Crystal  Symmetry  Case  Method  Remark  Result
Ag2ZnPbS4  #121  biaxial ε∥ = -1.2%, (100) plane  DFT (PBEsol)  doubtful  DOS near EF (about ±0.2 eV) 0.276 states/eV per atom
Sr2TlAsI2  #187  -  DFT (PBE)  -  calculated energy gap 0.3 eV